DFT results

Q: What does optB88-vdW//rev-vdW-DF2 give for Mo(PhEt)2 adsorbed on Mo(321) precovered with 9.0 NH per nm² (1.67 nm² cell, PhEt: ethylbenzene) (remark: the same calculation in rev-vdW-DF2 missed its lab check on clean surfaces; an adsorbate's ring lies on the surface, and has nearly left its metal; the search may have missed a lower arrangement of the layer; it binds differently on the clean surface)?
A: The change in adsorption energy from the clean surface (positive if weaker) is 4.64 eV.

Q: What does r2SCAN+rVV10//rev-vdW-DF2 give for Ru(CH2CHCHCH2)(PhEt) adsorbed on Ru(0001) precovered with 10.1 H per nm² (1.59 nm² cell, PhEt: ethylbenzene) (remark: the same calculation in rev-vdW-DF2 missed its lab check on clean surfaces; an adsorbate's ring lies on the surface, and has nearly left its metal; a bond is so stretched that an adsorbate may be little more than its pieces; the search may have missed a lower arrangement of the layer)?
A: The change in adsorption energy from the clean surface (positive if weaker) is 0.72 eV.

Task: estimate the r2SCAN+rVV10//rev-vdW-DF2 result for Rh(hfac)(CO)2 adsorbed on Rh(211) precovered with 4.5 Si per nm² (1.78 nm² cell, hfac: hexafluoroacetylacetonate) (remark: the same calculation in rev-vdW-DF2 missed its lab check on clean surfaces; the slab's lower magnetic state isn't used; it binds differently on the clean surface).
Answer: change in adsorption energy from the clean surface (positive if weaker) 0.33 eV

Q: What does rev-vdW-DF2 give for adsorbed CH<sub>3</sub> on Me-amd-precovered (2.5 nm⁻²) Ir(111) (1.61 nm² cell, Me-amd: N,N'-dimethylacetamidinate) (remark: this method missed its lab check on clean surfaces; the clean surface's cell may differ in width)?
A: The change in adsorption energy from the clean surface (positive if weaker) is 0.03 eV.